Compound & Symmetry & Case & Theory & d_min(Mo–Al), q = +2 [Å] & d_min(Mo–Al), q = +1 [Å] & d_min(Mo–Ga), q = 0 [Å] \\
\hline
luzonite Ga0.75Al0.25As & P-43m & Mo at an interstitial site, an ordered alloy & DD-RSH-CAM & 2.61 & 2.59 & 2.56 \\